Calculated properties

PbScAuSe3 (P21/m) was studied in PET-OMAD-S (machine-learned potential) (remark: doubtful: it relaxed to a cell whose proportions differ from the given one's by over 8%), where its lowest optical phonon at the zone centre (negative if imaginary) equals 22.80 cm⁻¹.